Simulation summary

At the rev-vdW-DF2 level, the reaction cyclo[C(CH3)(O)CHCHCHCH]* → (MeCp)* + O* on Ir(211) (remark: not checked against measurements) shows a ΔEr (each adsorbed species calculated separately) of -0.90 eV. According to r²SCAN, Sn on In's site near the interface of amorphous HfO2 on amorphous In2O3 (3.0 Å into the amorphous In2O3 from interface 1) (remark: one site in one model; the glass itself may hold the carrier; includes a wider rearrangement of the stack; the same calculation in HSE06 missed its lab check) has an Et − Ev (+3/+1), a-In2O3 of 0.38 eV. At the r2SCAN+rVV10 level, an F atom (bonded to 2 Mo of the surface; F-surface Mo 2.08 to 2.20 Å) of reacted NF3 (split into N (on Mo) and 3 × F (on Mo)) on 0.5 ML O(3-fold hollow)/Mo(110)-(2×1) (surface coverage 0.89 nm⁻²) (remark: other products may be lower) shows a vertical position with respect to the top non-H surface atom prior to adsorption of 0.6 Å. According to PBE0-D3(BJ)//ωB97X-D3(BJ), the gas-phase dissociative electron attachment e⁻ + Mo(SiMe3)F5 → Mo(SiMe3)F4 + F⁻ (remark: not checked against measurements; the neutral has a lower form) has a thermochemical reaction threshold ΔE(0 K) of 0.34 eV.